HSE06 (relaxed in HSE06) run on O at an interstitial site in a-InGaZnO4, site average (remark: a learned potential made the glass; not checked against measurements, and a related check on crystals missed) finished: effective electron–electron correlation energy U = -0.82 eV